Q: What does r2SCAN+D4 give for HfTe₆ (C2/m)?
A: The bulk modulus B is 21 GPa.

Q: What does r2SCAN give for KIn3Ga2O8 (R-3m)?
A: The net magnetization is 0.00 μB per atom.

Q: What does r2SCAN give for Bi2Zr2O7 (Fd-3m)?
A: The bulk modulus B is 166 GPa.

Q: What does r2SCAN+rVV10 give for Ba8CaAg3Bi4O24 (Pm-3m)?
A: The atomic volume is 15.0 Å^3/atom.